Task: estimate the HSE06-D3(BJ) result for the band of the Si-O stretch of OH bonded to Si (one mode per cell) at the reacting site before the step O-H* + SiMe3(NMe2) → O-SiMe3* + HNMe2 on α-quartz SiO2(10-10) covered with vicinal silanols at a density of 7.6 nm⁻² (1.3 nm² cell).
Answer: d_avg of the bonds involved in the stretching mode 1.633 Å

Q: What does rev-vdW-DF2 give for the band of the Si-N stretch of NH2 bonded to Si (one mode per cell) at the reacting site after the step N-H* + N-HfCl3* → (N)2HfCl2* + HCl (earlier: HfCl4 binds at N-H and loses Cl as HCl) on NH2/NH-terminated β-Si3N4(0001) (6.0 NH2 nm⁻², 6.0 NH nm⁻²) (1.5 nm² cell) (remark: the product may have lower forms)?
A: The d_avg of the bonds involved in the stretching mode is 1.711 Å.

Task: estimate the PBEsol result for the band of the C-C stretch of CH bonded to two C and Ru (mixed with the bend of CH bonded to two C and Ru; the 2nd highest in wavenumber of 3 such; one mode per cell) at the reacting site after the step Si-H* + Ru(EtCp)(dmpd) → Si-Ru(EtCp)* + Hdmpd (dmpd = 2,4-dimethylpentadienyl) on hydrogen-terminated silicon (100)-(2×1) with one hydrogen atom at each end of every dimer (1.2 nm² cell) (remark: the product may have lower forms).
Answer: d_avg of the bonds involved in the stretching mode 1.426 Å

Task: estimate the rev-vdW-DF2 result for the band of the C-H stretch of CH3 bonded to N (the 3rd highest in wavenumber of 4 such; one mode per cell) at the reacting site after the step Hf(NMe2)4 → Hf(NMe2)3* + NMe2* on p(2×2)-O on Ru(0001) at a quarter monolayer in hcp hollows (1.0 nm² cell) (remark: the product may have lower forms).
Answer: d_avg of the bonds involved in the stretching mode 1.119 Å

Task: estimate the rev-vdW-DF2 result for the band of the C-N stretch of NH bonded to C and Si (mixed with the rock of CH3 bonded to C; Si-N stretch of NH bonded to C and Si; one mode per cell) at the reacting site before the step O-SiH2(NHtBu)* + H2O → O-SiH2(OH)* + tBuNH2 (earlier: SiH2(NHtBu)2 binds at O-H and loses NHtBu as tBuNH2) on amorphous InGaZnO4 with 6.9 OH/nm² (1.2 nm² cell) (remark: one small patch, and a learned potential made the glass).
Answer: d_avg of the bonds involved in the stretching mode 1.488 Å